r2SCAN predicts that Pb substituting for Rh in ScZnRhO4 (Imma) (1 in 4) has a substitution energy of 1.15 eV.
HSE06 gives Si on the Ga site (site 2 of 3) in In3Ga3PAs5 (Cm) (1 out of 9) (remark: doubtful) a substitution energy of 1.74 eV.
HSE06 predicts that Bi substituting for Si (site 2 of 2) in ScSi2NbO8 (I-4) (1 in 4) (remark: doubtful: it includes the strain energy of another functional's geometry) has a substitution energy of 7.30 eV.
OFR2 predicts that Al on the Sn site in Zr5Pb3Sn (P63/mcm) (1 out of 4) (remark: doubtful: it includes the strain energy of another functional's geometry) has a substitution energy of 0.04 eV.